Simulation summary

Q: What does PET-OMat-S (machine-learned potential) give for V2CuSi in P4/mmm?
A: The frequency of the lowest Γ-point optical mode (negative values denote imaginary frequencies) is 157.9 1/cm.

Task: estimate the PET-MAD-S 1.6 (machine-learned potential) result for SnGeAs2 in I-42d (remark: doubtful: it relaxed to a cell whose proportions differ from the given one's by over 8%).
Answer: frequency of the lowest Γ-point optical mode (negative values denote imaginary frequencies) 25.43 1/cm

Q: What does r2SCAN give for CsKLi2ZrTe4 in P2?
A: The frequency of the lowest Γ-point optical mode (negative values denote imaginary frequencies) is 25.22 1/cm, the direction-averaged optical dielectric constant is 4.410 and the mean long-wavelength refractive index is 2.100.

Task: estimate the HSE06 result for Cs2VMnF6 in Fm-3m.
Answer: frequency of the lowest Γ-point optical mode (negative values denote imaginary frequencies) 83.77 1/cm

Task: estimate the PET-OMat-S (machine-learned potential) result for CaZnLaAg in P4mm.
Answer: frequency of the lowest Γ-point optical mode (negative values denote imaginary frequencies) 77.76 1/cm

Task: estimate the MACE-MPA-0 (machine-learned potential) result for Ba2SrMg in F-43m.
Answer: frequency of the lowest Γ-point optical mode (negative values denote imaginary frequencies) 63.70 1/cm

Task: estimate the r2SCAN result for Sn2SiGe5 in Cm.
Answer: frequency of the lowest Γ-point optical mode (negative values denote imaginary frequencies) 49.44 1/cm

Task: estimate the HSE06 result for CdSiF6 in R-3.
Answer: frequency of the lowest Γ-point optical mode (negative values denote imaginary frequencies) 88.29 1/cm

Q: What does r2SCAN give for Zn4S3Se in P-4m2?
A: The frequency of the lowest Γ-point optical mode (negative values denote imaginary frequencies) is 68.36 1/cm, the direction-averaged optical dielectric constant is 5.670, the mean long-wavelength refractive index is 2.381 and the birefringence Δn (ne − no) is -0.004.

Q: What does PBEsol give for K2YBiS4 in P2/m (+0.75% uniaxial strain along [100])?
A: The frequency of the lowest Γ-point optical mode (negative values denote imaginary frequencies) is 60.65 1/cm.

Task: estimate the PBEsol result for TiNbMo4 in P-3m1.
Answer: frequency of the lowest Γ-point optical mode (negative values denote imaginary frequencies) 176.9 1/cm

Task: estimate the PET-MAD-S 1.6 (machine-learned potential) result for BaCdIn3 in I-4m2 (+2% uniaxial strain along [100]).
Answer: frequency of the lowest Γ-point optical mode (negative values denote imaginary frequencies) 25.70 1/cm